{"compound": "hydroxylated anatase TiO2(001) surface bearing 4.7 terminal OH/nm², after 4.7 OH/nm² were substituted by F", "system": "1.28 nm² slab cell", "method": "r2SCAN+rVV10", "average Bader charge on added F atoms coordinated to 1 Ti [e]": -0.60, "d(F-Ti), mean for added F bonded to 1 Ti [Å]": 1.750}
{"compound": "originally pristine β-phase Si3N4(10-10) surface that has adsorbed 2.3 HCl per square nanometer", "system": "1.32 nm² slab cell", "method": "r2SCAN+rVV10", "remark": "a rebuilt layer, which a real surface needn't reach", "average Bader charge on added H atoms coordinated to 1 N [e]": 0.44, "d(H-N), mean for added H bonded to 1 N [Å]": 1.016}
{"compound": "fluorinated m-ZrO2(001), with 7.5 bridging F per nm², after adsorbing 5.6 HF per nm²", "system": "1.07 nm² slab cell", "method": "r2SCAN+rVV10", "remark": "a rebuilt layer, which a real surface needn't reach", "average Bader charge on added F atoms coordinated to 1 Zr [e]": -0.73, "d(F-Zr), mean for added F bonded to 1 Zr [Å]": 1.976}
{"compound": "structurally rearranged OH-functionalized amorphous InGaZnO4 surface following OH-to-Br ligand exchange at 6.9 nm⁻²", "system": "1.16 nm² slab cell", "method": "r2SCAN+rVV10", "remark": "a rebuilt layer, which a real surface needn't reach; one patch of a glass that a learned potential made", "mean Bader charge (added Br bonded to 1 Ga and 1 Zn) [e]": -0.51, "mean Br-Zn bond length (added Br bonded to 1 Ga and 1 Zn) [Å]": 2.473, "mean Br-Ga bond length (added Br bonded to 1 Ga and 1 Zn) [Å]": 2.474}
{"compound": "hydroxylated low-cristobalite SiO2(101) with 4.9 non-geminal silanols per nm², after 2.5 HCl per nm² have adsorbed", "system": "1.63 nm² slab cell", "method": "r2SCAN+rVV10", "mean Bader charge (added Cl held by hydrogen bonds alone) [e]": -0.69}
{"compound": "Si(100) slab with Cl surface coverage of 3.4 atoms per square nanometre, built from the bare p(2×2) surface with buckled dimers", "system": "1.18 nm² slab cell", "method": "r2SCAN+rVV10", "average Bader charge on added Cl atoms coordinated to 1 Si [e]": -0.77, "d(Cl-Si), mean for added Cl bonded to 1 Si [Å]": 2.065}
{"compound": "hydroxylated m-HfO2(001) (7.6 bridging OH nm⁻²) after exchange of 1.9 OH nm⁻² for F", "system": "1.05 nm² slab cell", "method": "r2SCAN+rVV10", "average Bader charge on added F atoms coordinated to 2 Hf [e]": -0.77, "d(F-Hf), mean for added F bonded to 2 Hf [Å]": 2.132}
{"compound": "Ni(111) surface carrying 19.2 adsorbed sulfur atoms per nm², with no termination before adsorption", "system": "0.62 nm² slab cell", "method": "r2SCAN+rVV10", "remark": "a rebuilt layer, which a real surface needn't reach; its electronic state is in doubt", "average Bader charge on added S atoms coordinated to 3 Ni [e]": -0.45, "d(S-Ni), mean for added S bonded to 3 Ni [Å]": 2.131}
{"compound": "initially bare diamond(100), with symmetric dimers (2×1), after adsorbing 15.8 O per nm²", "system": "1.01 nm² cell", "method": "r2SCAN+rVV10", "remark": "a rebuilt layer, which a real surface needn't reach; r2SCAN+rVV10's magnetism here may be an artefact", "average Bader charge on added O atoms coordinated to 1 C [e]": -1.08, "d(O-C), mean for added O bonded to 1 C [Å]": 1.185}
{"compound": "Al(111) surface carrying 14.5 adsorbed fluorine atoms per nm², with no termination before adsorption", "system": "0.83 nm² slab cell", "method": "r2SCAN+rVV10", "remark": "a rebuilt layer, which a real surface needn't reach", "average net charge from Bader analysis per added F atom coordinated by 2 Al and located over 0.6 Å lower than at least one of them [e]": -0.94, "mean bond length d_F–Al of an added F atom bound to 2 Al with at least one of them over 0.6 Å higher than itself [Å]": 1.827}
{"compound": "initially clean amorphous Al2O3 after adsorption of 9.9 HCl/nm²", "system": "1.11 nm² slab cell", "method": "r2SCAN+rVV10", "remark": "a rebuilt layer, which a real surface needn't reach; one patch of a glass that a learned potential made", "average Bader charge on added H atoms coordinated to 1 O [e]": 0.63, "d(H-O), mean for added H bonded to 1 O [Å]": 0.988}
{"compound": "NiAl(110) surface carrying 13.0 adsorbed sulfur atoms per nm², with no adsorbates beforehand", "system": "0.92 nm² slab cell", "method": "r2SCAN+rVV10", "remark": "a rebuilt layer, which a real surface needn't reach", "mean Bader charge (added S bonded to 2 Al and 3 Ni, with at least one of those over 0.6 Å above it) [e]": -1.20, "mean S-Ni bond length (added S bonded to 2 Al and 3 Ni, with at least one of those over 0.6 Å above it) [Å]": 2.252, "mean S-Al bond length (added S bonded to 2 Al and 3 Ni, with at least one of those over 0.6 Å above it) [Å]": 2.417}
{"compound": "Cu(110) surface carrying 1.4 adsorbed chlorine atoms per nm², with no termination before adsorption", "system": "0.72 nm² slab cell", "method": "r2SCAN+rVV10", "average Bader charge on added Cl atoms coordinated to 2 Cu [e]": -0.57, "d(Cl-Cu), mean for added Cl bonded to 2 Cu [Å]": 2.239}
{"compound": "Ru(10-10) surface carrying 1.1 adsorbed oxygen atoms per nm², with no termination before adsorption", "system": "0.92 nm² slab cell", "method": "r2SCAN+rVV10", "remark": "its electronic state is in doubt; r2SCAN+rVV10's magnetism here may be an artefact", "average Bader charge on added O atoms coordinated to 3 Ru [e]": -0.90, "d(O-Ru), mean for added O bonded to 3 Ru [Å]": 2.013}
{"compound": "initially bare Si0.5Ge0.5(100), with buckled dimers (p(2×2)), after adsorbing 3.3 HF per nm²", "system": "1.23 nm² cell", "method": "r2SCAN+rVV10", "remark": "one random arrangement of the alloy", "average Bader charge on added F atoms coordinated to 1 Si [e]": -0.88, "d(F-Si), mean for added F bonded to 1 Si [Å]": 1.609}
{"compound": "wurtzite ZnO(0001) hydroxylated with 5.6 bridging OH per nm², after substitution of 1.8 OH per nm² by Cl", "system": "1.08 nm² slab cell", "method": "r2SCAN+rVV10", "remark": "a rebuilt layer, which a real surface needn't reach; the polar slab has an unscreened field", "average Bader charge on added Cl atoms coordinated to 2 Zn [e]": -0.69, "d(Cl-Zn), mean for added Cl bonded to 2 Zn [Å]": 2.486}
{"compound": "initially bare Ir(111), after adsorbing 7.9 I per nm²", "system": "0.76 nm² cell", "method": "r2SCAN+rVV10", "average Bader charge on added I atoms coordinated to 1 Ir [e]": -0.18, "d(I-Ir), mean for added I bonded to 1 Ir [Å]": 2.716}
{"compound": "AlN(10-10), with one NH2 on each top Al and one H on each top N, after replacing 2.2 NH2 per nm² by Cl", "system": "0.93 nm² slab cell", "method": "r2SCAN+rVV10", "average Bader charge on added Cl atoms coordinated to 1 Al [e]": -0.83, "d(Cl-Al), mean for added Cl bonded to 1 Al [Å]": 2.172}
{"compound": "initially bare W(110), after adsorbing 14.2 O per nm²", "system": "0.85 nm² cell", "method": "r2SCAN+rVV10", "average Bader charge on added O atoms coordinated to 3 W [e]": -1.07, "d(O-W), mean for added O bonded to 3 W [Å]": 2.049}
{"compound": "Mo(100) surface carrying 2.5 adsorbed fluorine atoms per nm², with no termination before adsorption", "system": "0.79 nm² slab cell", "method": "r2SCAN+rVV10", "remark": "a rebuilt layer, which a real surface needn't reach; r2SCAN+rVV10's magnetism here may be an artefact", "average Bader charge on added F atoms coordinated to 2 Mo [e]": -0.74, "d(F-Mo), mean for added F bonded to 2 Mo [Å]": 2.134}
{"compound": "initially bare Rh(100), after adsorbing 20.9 O per nm²", "system": "1.15 nm² cell", "method": "r2SCAN+rVV10", "remark": "a rebuilt layer, which a real surface needn't reach; its electronic state is in doubt; r2SCAN+rVV10's magnetism here may be an artefact; this coverage is unstable against its neighbours, or a lower structure was missed", "average Bader charge on added O atoms coordinated to 3 Rh [e]": -0.78, "d(O-Rh), mean for added O bonded to 3 Rh [Å]": 1.967}
{"compound": "initially bare bixbyite In2O3(111), after replacing 3.4 O per nm² by 2 F each", "system": "1.78 nm² cell", "method": "r2SCAN+rVV10", "remark": "a rebuilt layer, which a real surface needn't reach", "average Bader charge on added F atoms coordinated to 2 In [e]": -0.77, "d(F-In), mean for added F bonded to 2 In [Å]": 2.183}
{"compound": "4H-SiC(0001), with one H on each top Si atom, after adsorbing 8.1 H per nm²", "system": "0.98 nm² cell", "method": "r2SCAN+rVV10", "remark": "a rebuilt layer, which a real surface needn't reach; on the hexagonally stacked one of this polytype's two terraces", "average Bader charge on added H atoms coordinated to 1 C [e]": 0.02, "d(H-C), mean for added H bonded to 1 C [Å]": 1.091}
{"compound": "initially bare Ge(100), with buckled dimers (p(2×2)), after adsorbing 9.4 F per nm²", "system": "1.28 nm² cell", "method": "r2SCAN+rVV10", "remark": "a rebuilt layer, which a real surface needn't reach", "average Bader charge on added F atoms coordinated to 1 Ge [e]": -0.68, "d(F-Ge), mean for added F bonded to 1 Ge [Å]": 1.719}